Computed values

compound; space group; system; functional; lattice parameter a [Å]; lattice parameter b [Å]; c lattice constant [Å]; ⟨dNN⟩ (dopant site, 6-fold coordination) [Å]; ΔV/V (per-atom volumes) [%]
Sc₃Hf₂N₄; C2/m, #12; As_{N} (next to 3 Hf and 3 Sc), 1-in-12 replacement; DFT-r2SCAN; 10.72; 3.283; 7.986; 2.472; 5.271